Computed values

When In dissolved in zirconium monocarbide (Fm-3m) (chemical potentials bounded by the elemental phases or spontaneous vacancy formation, competing compounds not considered) is calculated with PBEsol on r2SCAN geometries (remark: the same calculation in r2SCAN missed its lab check; this route is in doubt), the equilibrium activation energy of diffusion by Zr vacancies, from its most stable site (Zr-rich) is 10.53 eV and the equilibrium activation energy of diffusion by Zr vacancies, from its most stable site (C-rich) is 8.80 eV.